First-principles data

AlB2-type PuB<sub>2</sub> (space group P6/mmm, No. 191), uniaxial ε_[0001] = +3%, ε<sub>⊥</sub> = 0 by v2-sregTM (remark: not the ground state) → DOS near E<sub>F</sub> (about ±0.2 eV) 1.112 states/eV per atom, average Fermi velocity 1.926 10⁵ m/s, spin polarisation of the electronic states near the Fermi level 61.88 %, maximum spin magnetic moment on a single atom 4.000 μ_B
HgCu<sub>5</sub> (space group Amm2, No. 38) by r2SCAN → DOS near E<sub>F</sub> (about ±0.2 eV) 0.271 states/eV per atom, ΔE relative to P-62m 32.52 meV per atom
TaNi<sub>4</sub>Al<sub>5</sub> (space group P4/mmm, No. 123) by BLYP → DOS near E<sub>F</sub> (about ±0.2 eV) 0.388 states/eV per atom
Li7Cu (space group C2/m) by PBEsol → DOS near E<sub>F</sub> (about ±0.2 eV) 0.431 states/eV per atom, ΔE relative to Cmmm 0.99 meV per atom
Zr<sub>2</sub>MoCoIr<sub>2</sub>Si<sub>3</sub> (space group Amm2, No. 38), same cell size and shape as Ti<sub>2</sub>MoCoIr<sub>2</sub>Si<sub>3</sub> by r2SCAN-L → DOS near E<sub>F</sub> (about ±0.2 eV) 0.635 states/eV per atom
Ba<sub>2</sub>IrAu (space group R3m, No. 160) by revTPSS (remark: doubtful: the average over energy may be far from the value at the Fermi level itself, and can even change the other way) → DOS near E<sub>F</sub> (about ±0.2 eV) 0.724 states/eV per atom
Ge<sub>3</sub>SSe<sub>3</sub>Te<sub>2</sub> (space group P3m1, No. 156) by HSE06+D3(BJ) → DOS near E<sub>F</sub> (about ±0.2 eV) 0.340 states/eV per atom
Mn<sub>2</sub>Ir (space group Fd-3m, No. 227) by BEEF-vdW → DOS near E<sub>F</sub> (about ±0.2 eV) 1.226 states/eV per atom, spin polarisation of the electronic states near the Fermi level 48.73 %, maximum spin magnetic moment on a single atom 1.071 μ_B
YFe<sub>2</sub>C<sub>2</sub> (space group I4/mmm, No. 139), same cell size and shape as LaFe<sub>2</sub>C<sub>2</sub> by PBEsol → DOS near E<sub>F</sub> (about ±0.2 eV) 0.667 states/eV per atom, G<sub>VRH</sub> 61.57 GPa, Young's modulus E in the Hill approximation 155.6 GPa, single-crystal elastic constant C11 252.9 GPa, single-crystal elastic constant C12 52.84 GPa, single-crystal elastic constant C13 56.90 GPa
Ag<sub>6</sub>Cu (space group C2/m, No. 12) by PBEsol (remark: doubtful) → DOS near E<sub>F</sub> (about ±0.2 eV) 0.247 states/eV per atom
Ti<sub>3</sub>Se<sub>5</sub>Te (space group R3, No. 146) by vdW-DF-cx → DOS near E<sub>F</sub> (about ±0.2 eV) 0.345 states/eV per atom
TaRu (space group P4/mmm, No. 123) by SG4 → DOS near E<sub>F</sub> (about ±0.2 eV) 0.979 states/eV per atom, average Fermi velocity 4.925 10⁵ m/s
Nb<sub>8</sub>In (space group I4/mmm, No. 139) by rMS-RPBEl → DOS near E<sub>F</sub> (about ±0.2 eV) 1.062 states/eV per atom
PdIn<sub>5</sub> (space group P4/mmm, No. 123), ε_[110] = +0.75%, uniaxial by r2SCAN+rVV10 → DOS near E<sub>F</sub> (about ±0.2 eV) 0.351 states/eV per atom, strain energy E<sub>s</sub> 0.239 meV per atom, uniaxial stress σ (positive in tension) 0.373 GPa
RuAgCu2 (space group P2/m), on the lattice of NiAgCu2 by PBEsol → DOS near E<sub>F</sub> (about ±0.2 eV) 0.673 states/eV per atom, average Fermi velocity 3.784 10⁵ m/s
Co<sub>3</sub>CuInBi (space group P3m1, No. 156) by N12 → DOS near E<sub>F</sub> (about ±0.2 eV) 0.777 states/eV per atom, spin polarisation of the electronic states near the Fermi level 15.29 %, maximum spin magnetic moment on a single atom 0.482 μ_B